Calculated properties

Crystal, System, Theory, Remark, Result
"Sb in place of Si at the interface of CoSi2(111) on Si(111), type B", 1.95×10¹⁴ per cm², HSE06, the contact is strongly strained; a lone dopant may differ; an idealized interface; the same calculation in r2SCAN failed its lab check, "energy relative to the main interface site (in place of Si, in the interior of Si) 0.88 eV; energy relative to the main interface site (in place of Si, in the third atomic layer of Si) 0.53 eV; energy relative to the main interface site (in place of Si, in the second atomic layer of Si) 0.00 eV; energy relative to the main interface site (in place of Si, in the interior of CoSi2) 0.95 eV"
ZrB2(0001)/GaN(0001) interface with Si substituted for Ga, incorporated dose: 2.85x10^14 at/cm2, r2SCAN, a lone dopant may differ; an idealized interface; this method failed its lab check on Si and Ge, "energy relative to the main interface site (in place of Ga, in the interior of GaN) 1.34 eV; energy relative to the main interface site (in place of Ga, in the fifth atomic layer of GaN) 0.61 eV; energy relative to the main interface site (in place of Ga, in the third atomic layer of GaN) 0.00 eV; energy relative to the main interface site (in place of Ga, in the first atomic layer of GaN) 0.13 eV"
F_i at the Er3Si5(11-21)/Si(001) interface, incorporated dose: 1.69x10^14 at/cm2, HSE06, a lone dopant may differ; an idealized interface; the same calculation in r2SCAN failed its lab check, "energy relative to the main interface site (as an interstitial, in the interior of Si) 2.68 eV; energy relative to the main interface site (as an interstitial, in the interface) 0.00 eV; energy relative to the main interface site (as an interstitial, in the interior of Er3Si5) 0.71 eV"
Te-for-Ge or Te-for-Si substitution at the heterointerface of SiO2 on (001)-oriented Si0.75Ge0.25, incorporated dose: 1.66x10^14 at/cm2, HSE06, another sort of site lies lower; energies inside the oxide are probably several eV too high; a lone dopant may differ; an idealized interface; this method failed its lab check, "energy relative to the main interface site (in place of Si, in the interior of Si0.75Ge0.25) 0.52 eV; energy relative to the main interface site (in place of Si, in the third atomic layer of Si0.75Ge0.25) 0.14 eV; energy relative to the main interface site (in place of Ge, in the third atomic layer of Si0.75Ge0.25) 0.00 eV; energy relative to the main interface site (in place of O, in the interface) -0.81 eV; energy relative to the main interface site (in place of Si, in the interior of SiO2) 5.48 eV"